At the r2SCAN+rVV10 level, C10H20I8S4 (P-1) shows an energy separation ΔE to the next valence band of 0.12 eV.